First-principles data

MACE-MPA-0 (machine-learned potential) predicts that tetragonal Au4Cu4Ge (I4/mmm) has an arithmetic mean of the Voigt and Reuss shear moduli of 18.81 GPa, a polycrystalline Young's modulus (Hill) of 53.58 GPa, a c11 of 140.8 GPa, a c12 of 100.8 GPa, a c13 of 111.5 GPa and a c33 of 131.2 GPa.
PET-OMat-S (machine-learned potential) gives orthorhombic BaLi2Pd (Cmcm) a lowest zone-center optical phonon frequency (negative if imaginary) of 51.40 cm^-1.